PET-OMat-S+D3(BJ) (machine-learned potential) predicts that Sr₃Ca₃GeO₈ in C2/m ((001)-plane biaxial strain: +3%, cell clamped out of plane) has an E(ε) − E(0) of 19.47 meV atom⁻¹ and an avg. in-plane stress (+ = tension) of 6.201 GPa.